{"compound": "Ta segregant at the O-terminated Cu(111)/SiO2(0001) coincidence interface (SiO2 as α-quartz)", "system": "one solute per 0.66 nm² of interface, lattice-matched at 4:1 surface cells with a 0° twist, mismatch strain of 2.8% and 2.8% taken up by SiO2", "method": "RPBE", "remark": "the same calculation in r2SCAN missed its lab check; an idealized interface, with no sites tried inside the SiO2; may depend strongly on the coverage; the conductor would break within itself first; the bare oxygen-rich face may have a lower form", "effect of solute on work of separation, per solute atom, Rice-Wang (positive = cohesion-enhancing, negative = embrittling), Cu-side fracture surface carrying the solute [eV]": 1.84}
{"compound": "interstitial N at the metastable form of the coincidence interface of NiAl(110) with N-terminated wurtzite AlN(000-1)", "system": "one solute per 0.93 nm² of interface, lattice-matched at 8:11 surface cells with a 12.4° twist, mismatch strain of 3.7% and -2.7% taken up by AlN", "method": "PBEsol", "remark": "the same calculation in r2SCAN missed its lab check; an idealized interface, with no sites tried inside the AlN; the clean interface may be only metastable; may depend strongly on the coverage; the conductor would break within itself first; the fracture surfaces are metastable", "ΔW_sep per solute atom (Rice-Wang), solute on the NiAl fracture surface, negative for embrittlement [eV]": -0.82}
{"compound": "Mg segregated to the coincidence interface between Mo(110) and TiN(001)", "system": "one solute per 0.84 nm² of interface, lattice-matched at 12:10 surface cells with a 26.2° twist, mismatch strain of -1.9% and -4.1% taken up by TiN", "method": "r2SCAN", "remark": "this method missed its lab check; an idealized interface, with no sites tried inside the TiN; the fracture surfaces are metastable", "ΔW_sep per solute atom (Rice-Wang), solute on the TiN fracture surface, negative for embrittlement [eV]": 1.04, "ΔW_sep/A, solute on the TiN fracture surface [J/m2]": 0.20}
{"compound": "Zr at the coincidence interface of Ir(111) with β-Si3N4(0001)", "system": "one solute atom per 1.60 nm², matched at 25:3 surface cells, rotated by 30°, Si3N4 strained by 3.2% and 3.2%", "method": "RPBE", "remark": "the same calculation in r2SCAN missed its lab check; an idealized interface, with no sites tried inside the Si3N4; the fracture surfaces are metastable; includes a transfer of charge that parted faces wouldn't have", "ΔW_sep per solute atom (Rice-Wang), solute on the Si3N4 fracture surface, negative for embrittlement [eV]": 2.17}
{"compound": "Zn segregated to the coincidence interface between Ru(0001) and TiN(001)", "system": "one solute per 1.01 nm² of interface, lattice-matched at 16:11 surface cells with a 4.3° twist, mismatch strain of 3.1% and -0.2% taken up by TiN", "method": "RPBE", "remark": "the same calculation in r2SCAN missed its lab check; an idealized interface, with no sites tried inside the TiN", "effect of solute on work of separation, per solute atom, Rice-Wang (positive = cohesion-enhancing, negative = embrittling), Ru-side fracture surface carrying the solute [eV]": -0.27}
{"compound": "Cr at the coincidence interface of Mo(110) with Ta-terminated WC-type TaN(0001)", "system": "one solute atom per 1.05 nm², matched at 15:14 surface cells, rotated by 0.4°, TaN strained by 1.4% and -0.7%", "method": "RPBE", "remark": "the same calculation in r2SCAN missed its lab check; an idealized interface, with no sites tried inside the TaN", "ΔW_sep per solute atom (Rice-Wang), solute on the TaN fracture surface, negative for embrittlement [eV]": 0.21}
{"compound": "Be at the coincidence interface of Cu(111) with N-terminated TiN(111)", "system": "one solute atom per 0.66 nm², matched at 4:3 surface cells, rotated by 30°, TiN strained by -2.4% and -2.4%", "method": "PBEsol", "remark": "the same calculation in r2SCAN missed its lab check; an idealized interface, with no sites tried inside the TiN", "ΔW_sep per solute atom (Rice-Wang), solute on the TiN fracture surface, negative for embrittlement [eV]": -1.91}
{"compound": "interstitial C at the Σ5 (310)[001] symmetric tilt grain boundary in θ-CuAl2", "system": "one solute atom per 0.91 nm²", "method": "PBEsol", "remark": "not checked against measurements; on the faces it's nearly two separate defects; the fracture surfaces are metastable", "Rice-Wang change in cleavage work per impurity atom (negative when embrittling), impurity at its minimum-energy site on either cleaved surface [eV]": -0.50}